crystal; space group; case; theory; remark; result
LaBiIn2O6; Pmn21; -1% biaxial strain in the (010) plane; PBEsol; -; calculated minimum direct energy gap 2.795 eV
CoGaGe; #129; -; WC; -; net magnetization 0.14 μ_B/atom
MoPtSi; #65; -; HISS+SOC; -; density of states within about 0.2 eV of the Fermi energy 0.282 states/eV per atom
Ru3Rh4Co; Amm2; -; PBEsol+DMFT; -; "highest long-lived on-site d-electron moment in the paramagnetic (PM) phase 0.618 μB; largest instantaneous d-shell magnetic moment 1.671 μB; m*/m_band 1.387"
TaNbRh6; #123; -1.5% biaxial strain in the (001) plane; r2SCAN; -; "lattice constant a 5.388 Å; length of lattice vector c 3.924 Å; volumetric mass density 12.99 g/cm^3; mean NN distance 2.694 Å; minimum distance from Rh to its nearest neighbors 2.694 Å; longest Rh bond length in the first coordination shell 2.735 Å"
NaAc2RuSe6; #225; -; PET-OMat-S (machine-learned potential); not the ground state; V/N 26.0 A^3/atom
Ge3SeS5; R3; -; r²SCAN+D3(BJ); -; ΔH_f -0.32 eV atom⁻¹
MgC2; #139; -; PET-OMAD-S (machine-learned potential); without LO-TO splitting; highest optical phonon frequency at Γ 1880 cm⁻¹